[TASK] near-interfacial V_O in an amorphous Al2O3/SiO2 bilayer, both layers amorphous, at a depth of 0.6 Å in amorphous Al2O3 from interface 1 (remark: one site in one model; a lower structure may be missing; the same calculation in HSE06 missed its lab check): trap energy E_T − E_V for the +2/0 transition, with respect to the a-Al2O3 valence band = 1.93 eV
[HSE] near-interface N vacancy in Al2O3/Al0.25Ga0.75N(0001), 4.0 Å into Al0.25Ga0.75N from interface 1, Ga face (0001) of Al0.25Ga0.75N against Al2O3, site bonded to 2 Al + 2 Ga (remark: one site in one model; a metastable level; this method missed its lab check): trap energy E_T − E_V for the +2/+1 transition, with respect to the a-Al2O3 valence band = 0.81 eV, E_c − E(+2/+1), amorphous Al2O3 = 4.63 eV